DFT results

Within GGA-PBEsol, InGaSeTe (Ima2) (-1% biaxial strain in the (001) plane) is found to have a theoretical band gap of 0.0 eV.
high quartz (silica) (-3.6% [1-100] uniaxial strain) was studied in GGA-PBEsol, where its mean transverse strain equals 1.158 %.
Ba2ZrTiO6 (P4/mmm) was studied in revPBE (remark: doubtful), where its hole mass (harmonic mean over directions) equals 1.299 m_e.
Within HSE06@PBE, tetragonal SrCaZr2O6 (#121) (+1% [001] uniaxial strain) is found to have a theoretical smallest direct gap of 5.694 eV.
orthorhombic In2GaP3 (#44) was studied in GGA-PBEsol, where its formation energy equals -0.3 eV per atom.
Within r2SCANh, GeSi2O6 (C222) (at 6 GPa) is found to have a theoretical band gap of 6.1 eV.
Ni2Cu3Al2 (R3m) (-2% biaxial strain in the (0001) plane) was studied in GGA-PBEsol, where its volume equals 12 Å³ per atom.
AgAl (P-6m2) was studied in r2SCAN+rVV10 (remark: doubtful: it includes the strain energy of another functional's geometry), where its formation energy equals 0.0 eV per atom.
cubic TiMoCoNi (#216) was studied in PET-OMat-S (machine-learned potential), where its volume equals 13 Å³ per atom.
Within GGA-PBEsol, Pt2GeSi2 (I4/mmm) is found to have a density of 10.65 g/cm³, a mean distance to the nearest neighbour of 2.498 Å, a lattice constant a of 3.972 Å, a lattice constant c of 10.25 Å and a mean distance from the Pt site to its 4 nearest neighbours of 2.441 Å.
rhombohedral Nb2Si3C5 (#160) was studied in GGA-PBE, where its volume equals 12 Å³ per atom.
Au2ZnSnTe4 (I-42m) was studied in GGA-PBEsol, where its density of states within about 0.2 eV of the Fermi level equals 0.198 states/eV per atom.